DFT results

Crystal; Space group; System; Theory; Result
Nb2MnFeIr2Al2; P-4m2, no. 115; +1.5% biaxial strain in (001), no Poisson relaxation; PBEsol; total magnetic moment per atom 0.12 μ_B/atom
Mn2Ni3; R-3m, no. 166; biaxial ε_∥ = -1.2%, (10-10) plane; PET-OMat-S (machine-learned potential); volume per atom 10.6 Å³ per atom